diamond cubic silicon, H_i–Sn_Si complex, N↑ − N↓ equivalent to 1 μB at q = 0 and 0 μB at q = -1 by DD-r2SCAN (remark: one charge is never the lowest (negative U); such values missed their lab check) → Eem^vert (e⁻ capture, initial q = 0) 0.46 eV, vertical photoionisation energy for electron release from charge state -1 0.66 eV, Eem^vert (h⁺ capture, initial q = -1) 0.49 eV, vertical photoionization energy for hole emission from charge state 0 0.69 eV
wurtzite aluminum nitride (No. 186), C_N, N↑ − N↓ equivalent to 1 μB at q = 0 and 0 μB at q = -1 by DFT (r2SCAN) (remark: this level is far from its measurements; such energies were too low in their lab check) → Eem^vert (e⁻ capture, initial q = 0) 2.92 eV, vertical photoionisation energy for electron release from charge state -1 4.37 eV, Eem^vert (h⁺ capture, initial q = -1) 0.53 eV, vertical photoionization energy for hole emission from charge state 0 1.99 eV
baddeleyite (zirconia), S_O, O site, CN = 3 (Zr), d_avg = 2.09 Å, M = 0 μB (q = +6), 1 μB (q = +5), metastable at q = +6 by HISS (remark: it has rearranged away from the named sites; one charge is never the lowest (negative U); an unsure charge correction; such values missed their lab check) → Eem^vert (e⁻ capture, initial q = +6) 0.97 eV
monoclinic hafnium oxide (No. 14), N_O, O site, CN = 3 (Hf), d_avg = 2.08 Å, M = 1 μB (q = 0), 0 μB (q = -1), metastable at q = -1 by hybrid DFT (HSE06) (remark: one charge is never the lowest (negative U); the host also self-traps holes; such energies were too low in their lab check) → Eem^vert (h⁺ capture, initial q = -1) 1.00 eV, vertical photoionization energy for hole emission from charge state 0 3.34 eV
bixbyite indium oxide, P_O, N↑ − N↓ equivalent to 1 μB at q = +4 and 0 μB at q = +3 by hybrid DFT (HSE06) (remark: it has rearranged away from the named sites; one charge is never the lowest (negative U); such energies were too low in their lab check) → Eem^vert (e⁻ capture, initial q = +4) 0.44 eV, vertical photoionisation energy for electron release from charge state +3 2.33 eV
4H-silicon carbide, W_i, N↑ − N↓ equivalent to 1 μB at q = +3 and 0 μB at q = +2 by HISS (remark: such values missed their lab check) → Eem^vert (e⁻ capture, initial q = +3) 2.36 eV, vertical photoionisation energy for electron release from charge state +2 3.25 eV, Eem^vert (h⁺ capture, initial q = +2) 0.43 eV, vertical photoionization energy for hole emission from charge state +3 1.32 eV
α-quartz silica (No. 154), Se_O, N↑ − N↓ equivalent to 1 μB at q = +1 and 0 μB at q = 0 by DFT (r2SCAN) (remark: such energies were too low in their lab check) → Eem^vert (e⁻ capture, initial q = +1) 4.32 eV, vertical photoionisation energy for electron release from charge state 0 6.22 eV, Eem^vert (h⁺ capture, initial q = 0) 0.39 eV, vertical photoionization energy for hole emission from charge state +1 2.29 eV
cubic diamond (carbon), Fe_C, N↑ − N↓ equivalent to 0 μB at q = 0 and 1 μB at q = -1 by hybrid DFT (HSE06) (remark: such energies were too low in their lab check) → Eem^vert (e⁻ capture, initial q = 0) 1.09 eV, vertical photoionisation energy for electron release from charge state -1 1.57 eV, Eem^vert (h⁺ capture, initial q = -1) 3.72 eV, vertical photoionization energy for hole emission from charge state 0 4.21 eV
wurtzite GaN (P63mc), interstitial W, net spin 0 μB at charge +4 and 1 μB at charge +3, in a metastable form at charge +3 by hybrid DFT (HSE06) (remark: such energies were too low in their lab check) → Eem^vert (e⁻ capture, initial q = +4) 0.90 eV, vertical photoionisation energy for electron release from charge state +3 2.73 eV, Eem^vert (h⁺ capture, initial q = +3) 0.48 eV, vertical photoionization energy for hole emission from charge state +4 2.31 eV
alpha-alumina (No. 167), Os_Al, N↑ − N↓ equivalent to 2 μB at q = +3 and 3 μB at q = +2 by DFT (r2SCAN) (remark: one charge would lose its carrier to a band; such energies were too low in their lab check) → Eem^vert (e⁻ capture, initial q = +3) 6.54 eV, vertical photoionization energy for hole emission from charge state +3 0.61 eV
Si2N2O (disilicon dinitride oxide) (No. 36), V_O, N↑ − N↓ equivalent to 1 μB at q = +1 and 0 μB at q = 0 by HISS (remark: one charge is never the lowest (negative U); such values missed their lab check) → Eem^vert (e⁻ capture, initial q = +1) 3.88 eV, vertical photoionization energy for hole emission from charge state +1 3.55 eV
hexagonal La2O3 (P-3m1), vacancy of O, on the O site with 4 La neighbours at a mean 2.39 Å, net spin 1 μB at charge -1 and 2 μB at charge -2, in a metastable form at charge -1 by DFT (r2SCAN) (remark: one charge is never the lowest (negative U); the spin is unsure; the host also self-traps holes; such energies were too low in their lab check) → Eem^vert (h⁺ capture, initial q = -2) 3.24 eV
beta-gallium oxide, C_O, O site type: 3 × Ga at mean 1.87 Å, spin polarization 1 μB at q = +1 and 0 μB at q = 0 by DD-r2SCAN (remark: one charge is never the lowest (negative U); such values missed their lab check) → Eem^vert (e⁻ capture, initial q = +1) 1.23 eV, vertical photoionisation energy for electron release from charge state 0 4.24 eV
InGaZnO4 (IGZO) (No. 10), V_O–V_Ga complex, no cation disorder, O site with first shell of 2 Ga + 2 Zn at mean distance 1.99 Å, net spin moment 1 μB in charge state 0 and 0 μB in charge state -1 by DFT (r2SCAN) (remark: such energies were too low in their lab check) → Eem^vert (e⁻ capture, initial q = 0) 0.81 eV, vertical photoionisation energy for electron release from charge state -1 1.69 eV, Eem^vert (h⁺ capture, initial q = -1) 0.10 eV, vertical photoionization energy for hole emission from charge state 0 0.98 eV
β-silicon nitride, V_N–Si_N complex, 3-fold Si-coordinated N site (mean distance 1.73 Å) and 3-fold Si-coordinated N site (mean distance 1.74 Å), total magnetic moment 1 μB for q = +1 and 0 μB for q = 0, metastable configuration for q = +1 by hybrid DFT (HSE06) (remark: such energies were too low in their lab check) → Eem^vert (e⁻ capture, initial q = +1) 3.35 eV, vertical photoionisation energy for electron release from charge state 0 5.14 eV, Eem^vert (h⁺ capture, initial q = 0) 0.62 eV, vertical photoionization energy for hole emission from charge state +1 2.42 eV